First-principles data

Compound & Space group & Case & Theory & Remark & Result \\
\hline
amorphous HfO2 film surface with an areal OH density of 6.7/nm² & - & reaction O-H* + SiMe3(OMe) → O-SiMe3* + MeOH (SiMe3(OMe) = methoxytrimethylsilane), surface cell area 1.19 nm² & r2SCAN+rVV10 & this method missed its lab check on barriers; one patch of a glass that a learned potential made & activation barrier (from the adsorbed state) 1.03 eV; transition-state energy (relative to the separated reactants) -0.24 eV \\
(101) surface of α-cristobalite SiO2 with a single-silanol density of 4.9 nm⁻² & - & C atom (in C10H18HfNO; bonded to 3 H and C; one of 2 alike) of the adsorbed product of the step O-Hf(C5H5)(NMe2)2* + iPrOH → O-Hf(C5H5)(NMe2)(OiPr)* + HNMe2 (earlier: HfCp(NMe2)3 binds at O-H and loses NMe2 as HNMe2), surface concentration Γ = 0.61 nm⁻² & r2SCAN+rVV10 & the product may have lower forms & bond length C-H 1.09 Å; bond length C-C 1.52 Å; height above the adsorbate-free surface's top heavy atom 1.3 Å \\
gas-phase reaction [Au(iPr-fmd)]2 → 2 Au(iPr-fmd) & - & iPr-fmd: N,N'-diisopropylformamidinato & a collision-limit estimate on PBE0-D3(BJ) & not checked against measurements & log10 of an upper bound on the high-pressure rate constant in s⁻¹ (200 °C) -34.8; log10 of an upper bound on the high-pressure rate constant in s⁻¹ (300 °C) -24.8; log10 of an upper bound on the high-pressure rate constant in s⁻¹ (400 °C) -17.8 \\
amorphous mixed oxide of indium, gallium and zinc in the atomic proportions 1:1:2 & - & O atom (bonded to 2 In and 2 Zn at 2.04 to 2.17 Å), no defects, quench #1 & r2SCAN with semicore states & such values missed their lab check; a learned potential made the glass & quadrupole coupling C_Q of ¹⁷O -4.00 MHz \\
silver & Fm-3m & CTB on (111), 2% biaxial tensile strain in the plane & r²SCAN & rough & expansion normal to the fault 0.01 Å \\
gas-phase dissociative ionization e⁻ + CuCp(CO) → CuCp + CO⁺ + 2 e⁻ & - & - & PBE0-D3(BJ)//ωB97X-D3(BJ) & not checked against measurements & thermochemical threshold energy at 0 K 16.06 eV \\
an isolated pair of neutral Cd and Ir atoms & - & lowest electronic state found & scalar-relativistic r2SCAN & - & highest occupied orbital energy (0.9 Å apart) -6.02 eV; highest occupied orbital energy (1 Å apart) -5.87 eV; highest occupied orbital energy (1.1 Å apart) -5.45 eV; highest occupied orbital energy (1.2 Å apart) -5.18 eV; highest occupied orbital energy (1.3 Å apart) -4.93 eV; highest occupied orbital energy (1.4 Å apart) -4.85 eV \\
single Al atom on freestanding 1H-WSe2 monolayer with an Se divacancy formed by removing the top and bottom Se atoms of one column & - & adsorbed state, 79-atom supercell of the sheet & HSE06+rVV10 on r2SCAN+rVV10 geometries & - & highest filled level relative to the vacuum (on the atom's side) -5.23 eV; lowest empty level relative to the vacuum (on the atom's side) -4.15 eV \\
the gas-phase dissociative ionization e⁻ + NbF2Cl2 → NbFCl2 + F⁺ + 2 e⁻ & - & - & r2SCAN-D4//ωB97X-D3(BJ) & not checked against measurements & thermochemical threshold energy at 0 K 23.21 eV \\
bixbyite In2O3 & Ia-3 & Zn on In's site, charge 0, spin 1/2, on the In site with 6 O at a mean 2.19 Å, about C2 symmetry, nucleus: In with 6 O at 2.12 to 2.24 Å, 2.24 Å from the atom with the most spin, mean of 2 alike & DD-PBE0 on HSE06 geometries & a lower, rearranged state exists; the isotropic part lacks core polarization & isotropic ¹¹⁵In hyperfine coupling a -64.0 MHz; axial ¹¹⁵In hyperfine coupling b (A∥ = a + 2b) -0.90 MHz \\
H interstitial in amorphous In-Ga-O (In:Ga = 1:2) & - & charge state -1, H bonded to In (1.77 Å), closest O 2.38 Å away from H & r²SCAN & a learned potential made the glass; this method's wavenumbers just missed their lab check & highest harmonic wavenumber of H 1646 cm-1; Bader charge of H -0.42 e \\
YAG (YAG) & - & Hf at the Y position, optimal growth conditions for doping, Hf at -0.85 eV and Y at -2.16 eV on a chemical-potential scale where the pure elements are 0 & r2SCAN with HSE06 band edges & not checked against measurements & formation energy with Fermi level at valence band top (charge +1) -4.15 eV; formation energy with Fermi level at valence band top (charge -1) 7.67 eV; formation energy with Fermi level in mid gap -1.03 eV \\
gas-phase silylation reaction MoF5 + Si2H6 → Mo(SiH3)F4 + SiH3F & - & - & ωB97X-D3(BJ) & - & reaction entropy at 298 K and 1 bar 9.7 J/(mol K); zero-point contribution to the reaction enthalpy 2.4 kJ/mol \\
indium gallium zinc oxide & R3m & P at the O position, substitutional 3a site bonded to 3 Ga, mean bond length at the site 1.91 Å, chemical-potential limit that minimises the formation energy, μ_P − μ_P(elemental) = -1.35 eV, μ_O − μ_O(elemental) = -3.07 eV & r2SCAN with HSE06 band edges & a lower state may be missing; not checked against measurements & formation energy with Fermi level at valence band top (charge +1) 1.34 eV; formation energy with Fermi level at valence band top (charge -1) 7.26 eV \\
RhCp(CO) adsorbed on Rh(211) & - & - & RPBE//rev-vdW-DF2 & the same calculation in rev-vdW-DF2 missed its lab check; some starts fell apart, so it may be short-lived & formation energy (against Rh(s), CH4(g), H2O(g) and H2(g)) 6.66 eV \\
Pt2Mo-type Ni2V & Immm & relaxed using the r2SCAN functional, a the shortest axis and c the longest & r²SCAN & - & mean Fermi velocity 4.11 ×10⁵ m/s \\
clean tungsten (110) versus OH-terminated amorphous SiO2 (4.1 OH/nm²) & - & initial uptake of triisobutylaluminium with no inhibitor, partial pressure of the precursor: 10 Pa & transition-state theory on optB88-vdW//r2SCAN+rVV10 (no better than guessing on published processes) & r2SCAN+rVV10 missed its lab check on sticking probabilities; first steps on ideal surfaces, not a film's selectivity; one patch of a glass that a learned potential made; the slab has a lower form; this approach missed its lab check on selectivity; uptake on W(110) may be too high & log10 of the uptake rate on W(110) over that on SiO2 (150 °C) 0.0; log10 of the uptake rate on W(110) over that on SiO2 (250 °C) 0.0; log10 of the uptake rate on W(110) over that on SiO2 (350 °C) 0.0 \\
carbon-depositing step CNH* → NH* + C* on the (111) face of iridium & - & - & optB88-vdW//rev-vdW-DF2 & not checked against measurements & reaction energy (each species adsorbed separately) -0.14 eV \\
clean Cu(111) & - & reaction Ru(tmm)(CO)3 → Ru(tmm)(CO)2* + CO* (Ru(tmm)(CO)3 = tricarbonyl(trimethylenemethane)ruthenium) at a full inhibitor layer of iodoethane (bound by EtI → C2H5* + I*; 2.7 per nm²), surface cell area 1.48 nm² & optB88-vdW//r2SCAN+rVV10 & not checked against measurements; from a constrained structure, not a true saddle & transition-state energy (relative to the separated reactants) 0.90 eV; activation barrier (from the adsorbed state) 1.43 eV; shift of the transition-state energy by the inhibitor (inhibited less uninhibited surface, each at its best site) 0.94 eV \\
Mo(110) with a terrace Cl density of 0.9 per nm² & - & etch step *MoO2 + *Cl → MoO2Cl(g) (the Mo is an adatom, and takes Cl from the terrace), 1.12 nm² supercell & rev-vdW-DF2//r2SCAN+rVV10 & not checked against measurements; the open-shell product is less sure & reaction energy (to the separated products) 6.05 eV; desorption energy of the gaseous product 5.30 eV; desorption energy of the gaseous product (from its lowest adsorbed form found) 5.51 eV \\
electron-induced heterolytic cleavage MoF(NH2) → Mo(NH2)⁺ + F⁻ in the gas phase & - & - & B2GP-PLYP-D3(BJ)//ωB97X-D3(BJ) & not checked against measurements & thermochemical threshold energy at 0 K 8.99 eV \\
the gas-phase dissociative electron attachment e⁻ + LiCl → Li⁻ + Cl & - & - & B2GP-PLYP-D3(BJ)//ωB97X-D3(BJ) & not checked against measurements & thermochemical threshold energy at 0 K 4.27 eV \\
Al substituting for Cu at the (211) twin boundary in θ-CuAl2 & - & substituting on the most open Cu site, one antisite atom per 0.74 nm² & r²SCAN & not checked against measurements & segregation energy from a substitutional site in bulk CuAl2 (negative if bound) -0.02 eV \\
gas-phase ion-pair formation e⁻ + ZrCpMe → ZrCp⁺ + CH3⁻ + e⁻ & - & - & B2GP-PLYP-D3(BJ)//ωB97X-D3(BJ) & not checked against measurements & thermochemical threshold energy at 0 K 8.53 eV \\